DFT results

crystal  case  functional  remark  result
amorphous indium gallium zinc oxide with an atomic ratio of In:Ga:Zn = 3:1:2  In atom (bonded to 5 O; to 6 O without the defect; 2.55 Å from the defect) at an O vacancy holding two H (charge +2; as one H on metal and a hydroxyl; the missing O was bonded to 4 In; nearest metals In at 2.1 Å, In at 2.3 Å, In at 2.3 Å, In at 2.6 Å and Ga at 3.5 Å)  LAK on r2SCAN geometries  such values missed their lab check, which had only other elements; a learned potential made the glass  quadrupole coupling C_Q of ¹¹⁵In 215 MHz
amorphous indium gallium zinc oxide with an atomic ratio of In:Ga:Zn = 2:1:3  Zn atom (with a share of the trapped electrons; neighbours O at 2.01, 2.05 and 2.17 Å; nearest metal In at 2.77 Å; 4.71 Å from the defect) at interstitial H (charge -1; as a hydroxyl; nearest metals Zn at 2.2 Å, In at 2.4 Å, In at 2.6 Å, Zn at 2.7 Å and Zn at 2.8 Å)  r2SCAN meta-GGA  a learned potential made the glass; it may ionize in a larger cell; metals trap two of the electrons, and in HSE06 such forms are almost never as stable as charge +1  gain of s electrons in the atom's sphere (relative to the same atom without the defect) 0.07